DFT results

B at the Σ11 (332)[1-10] symmetric tilt grain boundary in bcc W, interstitial, 4.25 solute atoms per nm² / LAK + Landauer transport (remark: the same calculation in r2SCAN missed its lab check on pure metals' clean boundaries; the functionals differ widely on the added resistance; may not be converged) / specific resistance added to the clean boundary's: -0.13 fΩ m² / specific resistance: 2.10 fΩ m² / mean electron reflection probability: 60.6 % / Landauer conductance per area: 0.2886 ×10¹⁵ S/m²